Computed values

SrAuAg [P$\bar{6}$m2] by optB88-vdW -> compression modulus 49 GPa